Simulation summary

## YAg7Al5 (space group C2), Ag_{Al}⁰ center (site 1 of 3), supercell of 26 atoms
MS0 results
density of states N(E) averaged over approximately EF ± 0.4 eV: 0.310 states/eV per atom

## CaPd2Au4 (space group I4/mmm)
HISS results
density of states N(E) averaged over approximately EF ± 0.4 eV: 0.229 states/eV per atom

## Ti3RhZn2 (space group P4mm), Cd_{Zn} center (next to 1 Rh, 9 Ti and 4 Zn), 1/8 substitution
HSE06 hybrid DFT results
density of states N(E) averaged over approximately EF ± 0.4 eV: 0.451 states/eV per atom

## Hf5Mo5Ge6 (space group P321), V_{Mo}⁰ center (14-fold site), supercell of 32 atoms
r²SCAN+SOC results
density of states N(E) averaged over approximately EF ± 0.4 eV: 0.590 states/eV per atom

## SrPt3P (space group C2/m)
WC results
density of states N(E) averaged over approximately EF ± 0.4 eV: 0.406 states/eV per atom

## TaIrCo4 (space group F-43m), V_{Ir}⁰ center, supercell of 24 atoms
r2SCAN meta-GGA results
density of states N(E) averaged over approximately EF ± 0.4 eV: 0.943 states/eV per atom
spin polarization near the Fermi level: -53.94 %
net spin magnetization integrated over the cell: 26.2 μB
highest spin moment of any atom: 1.815 μB

## MnFeIr4Ga8 (space group C2/m)
HSE06 hybrid DFT results
density of states N(E) averaged over approximately EF ± 0.4 eV: 0.235 states/eV per atom
spin polarization near the Fermi level: -23.85 %
highest spin moment of any atom: 4.077 μB

## Zr3GeN2 (space group P6_3/mmc), Mo_{Zr} center (3-fold site), 1/18 substitution
HSE06 hybrid DFT results
density of states N(E) averaged over approximately EF ± 0.4 eV: 0.289 states/eV per atom